DFT results

Task: estimate the r2SCAN-D4//rev-vdW-DF2 result for solid Cr(C10H10)(CO)3 (C10H10 has SMILES CC1=Cc2ccccc2C1) (crystalline molecular solid of P212121 symmetry, 4 formula units per primitive unit cell) (remark: the same calculation in rev-vdW-DF2 missed its lab check on differences between like compounds).
Answer: ΔE_sub (static, no vibrations) 115.2 kJ/mol, enthalpy of sublimation at 298 K 109.7 kJ/mol and ΔE_disp (D4 part of the static sublimation energy) 62.4 kJ/mol